Calculated properties

## GeHfO4 (space group P21/c)
MACE-MPA-0 (machine-learned potential) results
lowest ω_opt(Γ) (< 0 if imaginary): 70.08 1/cm